Formula  Space group  Theory  Enthalpy of formation [eV/atom]  measured
hexagonal GST  P-3m1  r2SCAN+D4  -0.07  formation enthalpy -96.16 kJ/mol (layered tetradymite-like, 298 K, silver-saturated, extrapolated from 455-505 K, EMF of galvanic cells)
ZrTe2Se  P21/m  r2SCAN+rVV10  -0.97  -